We ran LDA on wurtzite boron monophosphide [P6_3mc, hexagonal] ((11-20) biaxial strain, ε = +1.5%) and found that its calculated bandgap energy is 0.8 eV. When unstrained BP (zinc blende, F-43m) is measured, the band gap is 2.0 eV.
We ran TPSS on Ag2MgSnTe4 [I-42m, tetragonal] and found that its calculated bandgap energy is 0.2 eV.